Task: estimate the DFT (PBEsol) result for Na5PS (P4/mmm).
Answer: K0 29 GPa

Task: estimate the MACE-MPA-0 (machine-learned potential) result for Y2SbO2 (I4/mmm).
Answer: K0 89 GPa

Task: estimate the HISS result for BaGa2Sb (P4mm).
Answer: K0 34 GPa

Q: What does HSE06 hybrid DFT give for SrAgCuSi2 (I-4m2)?
A: The K0 is 79 GPa.

Q: What does r2SCAN meta-GGA give for LiIn5 (P4/mmm)?
A: The K0 is 39 GPa.

Task: estimate the DFT (PBEsol) result for Ga2Al2As3Bi (R3m).
Answer: K0 60 GPa

Q: What does GFN1-xTB (tight binding) give for InGa5P4As2 (P3m1)?
A: The K0 is 66 GPa.

Task: estimate the DFT (PBEsol) result for Pt4ZnCuAl2 (Cmmm).
Answer: K0 215 GPa

Q: What does rVV10 give for Y4O4I3Br (Cm)?
A: The K0 is 40 GPa.

Task: estimate the PET-MAD-S 1.6 (machine-learned potential) result for ordered Ba0.25Sr0.75Te (Cmmm).
Answer: K0 34 GPa

Q: What does PET-MAD-S 1.6 (machine-learned potential) give for VRuP (F-43m)?
A: The K0 is 199 GPa.

Q: What does DFT (PBEsol) give for Cs2K2ZnP2 (R-3m)?
A: The K0 is 15 GPa.